{"formula": "w-AlN", "case": "sulfur dopant on a nitrogen site paired with a titanium dopant on an aluminum site, charge 0, spin 1, about C3v symmetry, nucleus: Ti with 4 N at 2.04 to 2.42 Å and 1 S at 2.35 Å, part of the defect and with the most spin", "xc": "r2SCAN on HSE06 geometries", "remark": "not checked against measurements", "nuclear quadrupole coupling constant C_Q of ⁴⁷Ti [MHz]": 1.09}
{"formula": "Ge(100)-(2×1), with one H on each dimer atom", "case": "etch step (*Ge)2GeCl2 → the surface without it + GeCl2(g) (GeCl2 leaving; once the site has reacted with 1 HCl), 1.28 nm² cell", "xc": "transition-state theory on HSE06-D3(BJ)//r2SCAN+rVV10", "remark": "r2SCAN+rVV10 missed its lab check on barriers; the products lie above the transition state; the saddle may be that of another motion", "decadic logarithm of the rate coefficient in s⁻¹ for passage over the barrier at 25 °C": -21.4, "decadic logarithm of the rate coefficient in s⁻¹ for passage over the barrier at 250 °C": -5.9, "decadic logarithm of the rate coefficient in s⁻¹ for passage over the barrier at 600 °C": 2.4}
{"formula": "HCOOH* → HCO* + OH* on N(CH3)2/Mo(321) (N(CH3)2 precoverage = 3.6 nm⁻²)", "case": "in-plane cell area 1.11 nm²", "xc": "optB88-vdW//rev-vdW-DF2", "remark": "not checked against measurements", "reaction energy at infinite separation of the adsorbed species [eV]": -1.64}
{"formula": "theta-Al2O3", "case": "hafnium dopant on an aluminum site paired with a silicon dopant on an aluminum site, charge +1, spin 1/2, on the Al site with 4 O at a mean 1.77 Å and the Al site with 6 O at a mean 1.93 Å, about Cs symmetry, nucleus: Al with 4 O at 1.76 to 1.79 Å, 2.99 Å from the atom with the most spin, mean of 2 alike", "xc": "PBEsol on HSE06 geometries", "remark": "this charge is never the stable one", "²⁷Al quadrupolar coupling constant [MHz]": -4.66, "N↑ − N↓ in the atom's Voronoi cell [electrons]": 0.087}
{"formula": "H interstitial near the amorphous Al2O3/amorphous Si3N4 interface", "case": "on the a-Si3N4 side, 3.8 Å from interface 2, bonds: 1 N at charge +1, 1 Si at charge -1", "xc": "HSE06", "remark": "one site in one model; a metastable level; its rebonding leaves an atom further out short of a bond; the H stays a proton, with its electrons on the stack's own atoms; not converged with the cell's size; its depth differs with its charge; this method missed its lab check; includes rebonding", "total mass-weighted displacement, 0/-1 [amu^½ Å]": 10.3}
{"formula": "Ru", "sg": "No. 194", "case": "brittle cleavage along a (0001) sheet of Ta solutes occupying Ru lattice sites, Γ_Ta = 3.95 nm⁻² (1 per 4 primitive 2D cells), cell charge q = 0, cleaved between atomic planes spaced by 2.13 Å", "xc": "r²SCAN", "remark": "this method missed its lab check", "change in relaxed work of separation per Ta atom (bulk-to-surface segregation energy, negative if embrittling) [eV]": -0.06, "relative change in relaxed work of separation with respect to the pure crystal [%]": -0.6}
{"formula": "gas-phase dissociative electron attachment e⁻ + CoCp(CO)(NMe3) → CoCp(CO)⁻ + NMe3", "xc": "B2GP-PLYP-D3(BJ)//ωB97X-D3(BJ)", "remark": "not checked against measurements; a ground state's spin is unsure; spin-contaminated", "thermodynamic threshold (T = 0 K) [eV]": -0.37}
{"formula": "adsorbed iron cluster of 5 atoms on clean NiAl(110)", "case": "prior to any reaction with the substrate", "xc": "r2SCAN+rVV10", "remark": "this method missed its lab check", "energy of the heaped or upright form relative to the flat-lying form [eV]": 0.23}
{"formula": "amorphous SrTiO3", "case": "reaction Ti-O + H2 → Ti-H + H-O of one molecule with one Ti-O bond, at one 1.98 Å bond picked for a low transition state, with the attacked Ti bonded to 5 O, and the leaving O to 3 Ti and 1 Sr at angles of 96°, 107° and 156° to the bond", "xc": "PBE0-D3(BJ) on r2SCAN+rVV10 geometries", "remark": "the same calculation in r2SCAN+rVV10 missed its lab check on reaction energies; a learned potential made the glass; other bonds change too; the search is unsure in glasses with a metal; reducing the cations instead may be far more favourable; the attacked bond doesn't fully break", "E(product) − E(empty glass) − E(free molecule) [eV]": 0.01}
{"formula": "gaseous B(PH3)", "case": "name: (phosphine)boron", "xc": "binary-encounter-Bethe (BEB) theory on G0W0 levels//ωB97X-D3(BJ)", "remark": "not checked against measurements; a ground state's spin is unsure", "Maxwellian-averaged ionization rate coefficient at an electron temperature of 2 eV [m³/s]": 9.1e-16, "Maxwellian-averaged ionization rate coefficient at an electron temperature of 3 eV [m³/s]": 4.6e-15, "Maxwellian-averaged ionization rate coefficient at an electron temperature of 5 eV [m³/s]": 2e-14, "Maxwellian-averaged ionization rate coefficient at an electron temperature of 10 eV [m³/s]": 7.5e-14}
{"formula": "α-AlF3(01-12) at its fivefold site", "case": "ligand transfer F* + SiCl3(CH3) → Cl* + SiFCl2(CH3), which hands Cl to a top Al atom (originally bonded to 5 F), 1.92 nm² cell", "xc": "HSE06-D3(BJ)//r2SCAN+rVV10", "remark": "not checked against measurements; the ligand ends on another atom", "energy of the separated products relative to the most strongly bound state found [eV]": 1.29}
{"formula": "a-HfO2 surface with an areal OH density of 6.7 × 10¹⁴ cm⁻²", "case": "reaction O-AlCl2* + H2O → O-AlCl(OH)* + HCl (co-reactant's ligand exchange; following O-H* + AlCl3 → O-AlCl2* + HCl; the grafted Al is bonded to one O and one OH of the surface), in-plane supercell area of 1.19 nm²", "xc": "r2SCAN+rVV10", "remark": "this method missed its lab check on barriers; a lower path may exist; one patch of a glass that a learned potential made; the barrier may be largely the molecule's release from another site", "E_act (adsorbed reactants → TS) [eV]": 1.19, "barrier height measured from the separated reactants [eV]": 0.18, "reverse barrier height measured from the adsorbed product state [eV]": 0.22, "largest energy rise from any state to any later state along the reaction coordinate, including product desorption [eV]": 1.41}
{"formula": "amorphous 2:3:1 indium-gallium-zinc oxide", "case": "Ga atom (bonded to 6 O at 1.92 to 2.26 Å), quenched structure 4, no defects", "xc": "HSE06 on r2SCAN geometries", "remark": "such values missed their lab check; a learned potential made the glass; the sign means little, as η is near 1", "C_Q (e²qQ/h) of ⁷¹Ga [MHz]": -11.9}
{"formula": "the aqueous cleavage of the Sn-O bond of SnF3-OSn(OH)3 (a cluster model of SnO2) by HCl", "case": "3 further explicit waters, etchant at 1 mol/L, its parts already together, a path on which the metal first binds the new group", "xc": "ωB97M-V/C-PCM//B3LYP-D4", "remark": "this method missed its lab check; the metal has fewer neighbors than in many solids, so may react far more easily than its film; the metal may hold too few waters; ωB97M-V's barriers on metals are below measured ones; forms with a further bridge, which can be much lower, were left out", "activation free energy at 25 °C (largest rise from the reactants or any earlier minimum) [kJ/mol]": 73.2, "per-bond log10 TST rate (rate in s⁻¹) for 1 M preassociated etchant at T = 25 °C": 0.0}
{"formula": "O vacancy with 2 N in place of 2 O beside it near the interface of orthorhombic Hf0.5Zr0.5O2(100) on amorphous Al2O3", "case": "0.0 Å into the a-Al2O3 from interface 1", "xc": "HSE06", "remark": "one site in one model; involves a charge at which two N have bonded as N2 or its anion", "net spin moment of the cell at charge +5 [μB]": 1, "largest local magnetic moment by Hirshfeld analysis, on N, charge state +5 [μB]": 0.46}
{"formula": "Rh(111) slab, initially bare, with Br surface coverage of 8.0 atoms per square nanometre", "case": "removal of one surface atom as RhBr(g), surface area of 0.75 nm² per cell", "xc": "rev-vdW-DF2//r2SCAN+rVV10", "remark": "not checked against measurements; an upper bound; r2SCAN+rVV10's magnetism here may be an artefact", "energy cost of removal at the easiest site found, with any ligands abstracted from the surface [eV]": 5.38}